{"compound": "clean tungsten (110) surface", "system": "bis(ethylbenzene)molybdenum adsorbed on a full inhibitor layer of 3-hexyne (bound by hexyne → C6H9* + ½ H2; 3.4 per nm²), lateral cell area: 1.48 nm²", "method": "transition-state theory on optB88-vdW//r2SCAN+rVV10", "remark": "not checked against measurements; a structure isn't fully relaxed; with estimated vibrations", "Arrhenius activation energy E_a,des for desorption of the intact molecule, T = 250 °C [eV]": 0.96, "common logarithm of k_des in s⁻¹ for the molecularly adsorbed species leaving intact at 150 °C": 6.9, "common logarithm of k_des in s⁻¹ for the molecularly adsorbed species leaving intact at 250 °C": 9.2, "common logarithm of k_des in s⁻¹ for the molecularly adsorbed species leaving intact at 350 °C": 10.6}